Calculated properties

LDA gives RhIr$_3$Mo$_4$ [I4/mmm, #139] (remark: doubtful: it includes the strain energy of another functional's geometry) an energy of mixing from MoIr and MoRh in the P4/mmm structure of -2.039 meV/atom.